Compound & System & Functional & Remark & Result \\
\hline
methyl-terminated amorphous SiO₂ with residual OH (2.8 Si-CH₃ and 1.4 OH per nm²), a model of SiOCH & reaction O-H* + Si2H6 → O-SiH3* + SiH4, 1.45 nm² of surface per supercell & optB88-vdW//r2SCAN+rVV10 & r2SCAN+rVV10 missed its lab check on barriers; one patch of a glass that a learned potential made; the slab may have a lower form & activation barrier relative to the adsorbed state 1.92 eV; apparent activation energy relative to the separated reactants 1.31 eV \\
Si(001) 2×1 surface without co-adsorbates & reaction SiH3* → SiH2* + H* (decomposition of an adsorbed fragment; the group's H moves to a surface Si atom that is bonded to its site, and its Si atom bonds to a surface Si atom that is bonded to its site) at neighbouring atoms of two dimers in one row (Si-SiH3 and Si-H), slab model with a 2.36 nm² lateral cell & r2SCAN+rVV10 & this method missed its lab check on barriers; a state with two lone dangling bonds may have a lower, spin-polarized form & E_act 0.63 eV; ΔE‡_rev 0.83 eV \\
H-terminated Si₀.₅Ge₀.₅(100)-(2×1) (one H per dimer atom) & reaction Ge-H* + Ge2H6 → Ge-GeH3* + GeH4, 1.22 nm² of surface per supercell & r2SCAN+rVV10 & this method missed its lab check on barriers; one random arrangement of the alloy & activation barrier relative to the adsorbed state 2.28 eV; apparent activation energy relative to the separated reactants 1.92 eV \\
amorphous Si3N4 with 4.3 NH2 and 4.3 NH per nm² & reaction N-H* + Mo(NtBu)2(NMe2)2 → N-Mo(NtBu)2(NMe2)* + HNMe2 (Mo(NtBu)2(NMe2)2 = bis(tert-butylimido)bis(dimethylamido)molybdenum) at a full inhibitor layer of butanal (bound by butanal → C4H8O*; 0.9 per nm²), 1.16 nm² cell & HSE06-D3(BJ)//r2SCAN+rVV10 & not checked against measurements; crowded by its periodic images; its edge-sharing tetrahedra may be unusually reactive; one patch of a glass that a learned potential made; the slab has a lower form & activation barrier relative to the adsorbed state 0.85 eV \\